{"formula": "Zr2Ni4ZnAl", "sg": "P-3m1", "xc": "PBEsol", "bulk modulus B0 [GPa]": 162}
{"formula": "NbTiIr6", "sg": "P-6m2", "xc": "PET-OMAD-S (machine-learned potential)", "bulk modulus B0 [GPa]": 319}
{"formula": "Ti4Se3S", "sg": "C2", "case": "on the lattice of Zr4Se3S", "xc": "r2SCAN", "bulk modulus B0 [GPa]": 54}
{"formula": "Mg3IrAu2", "sg": "P4/mmm", "xc": "r2SCAN", "bulk modulus B0 [GPa]": 109}
{"formula": "Mg2TiPb", "sg": "P4/mmm", "case": "at the lattice parameters of Mg2TiHg", "xc": "r2SCAN", "bulk modulus B0 [GPa]": 91}
{"formula": "ZrSn2PtSe8", "sg": "P2/m", "xc": "PET-OMat-S+D3(BJ) (machine-learned potential)", "bulk modulus B0 [GPa]": 37}
{"formula": "MgHgSe2", "sg": "P-4m2", "xc": "PBEsol", "bulk modulus B0 [GPa]": 49}
{"formula": "Ni3Fe", "sg": "Pmmm", "xc": "EAM (force field)", "bulk modulus B0 [GPa]": 249}
{"formula": "Rh2CoAgAl4", "sg": "R-3m", "xc": "PET-OMat-S (machine-learned potential)", "bulk modulus B0 [GPa]": 154}
{"formula": "Cu3NbSeTe3", "sg": "R3m", "xc": "PBEsol", "bulk modulus B0 [GPa]": 38}
{"formula": "Pb2HfTiO6", "sg": "Fm-3m", "xc": "MACE-MPA-0+D3(BJ) (machine-learned potential)", "bulk modulus B0 [GPa]": 178}
{"formula": "Na2ScAsSe2S2", "sg": "P2/m", "xc": "PET-MAD-S 1.6 (machine-learned potential)", "bulk modulus B0 [GPa]": 49}
{"formula": "Hf3Fe", "sg": "P4/mmm", "xc": "MACE-MPA-0 (machine-learned potential)", "bulk modulus B0 [GPa]": 108}
{"formula": "TaNbSe5", "sg": "P4/nmm", "xc": "PBEsol", "bulk modulus B0 [GPa]": 47}
{"formula": "ZrMnPd6", "sg": "P4/mmm", "xc": "PBEsol", "bulk modulus B0 [GPa]": 186}
{"formula": "InGaAl2Sb4", "sg": "R3m", "xc": "SevenNet-l3i5 (machine-learned potential)", "bulk modulus B0 [GPa]": 38}
{"formula": "MnFe5CoNi", "sg": "Immm", "xc": "MEAM (force field)", "bulk modulus B0 [GPa]": 183}
{"formula": "Rb2CuCl3", "sg": "I4/mmm", "xc": "PBEsol", "bulk modulus B0 [GPa]": 14}
{"formula": "BaNiCu2", "sg": "R3m", "xc": "MACE-MPA-0 (machine-learned potential)", "bulk modulus B0 [GPa]": 49}
{"formula": "ScMn3Ag12", "sg": "P4/mmm", "xc": "MACE-MPA-0 (machine-learned potential)", "remark": "not the ground state", "bulk modulus B0 [GPa]": 82}
{"formula": "K2MgH4", "sg": "I4/mmm", "xc": "SevenNet-0 (machine-learned potential)", "bulk modulus B0 [GPa]": 29}
{"formula": "SrCaCu2Al6", "sg": "Amm2", "xc": "PET-OMat-S (machine-learned potential)", "bulk modulus B0 [GPa]": 62}
{"formula": "BaRh3Ge2", "sg": "P6/mmm", "xc": "PET-OMAD-S (machine-learned potential)", "bulk modulus B0 [GPa]": 133}
{"formula": "InAgSe2", "sg": "P-421m", "experiment": "InAgSe2 (chalcopyrite, I-42d): bulk modulus 42 GPa", "xc": "PBEsol", "bulk modulus B0 [GPa]": 55}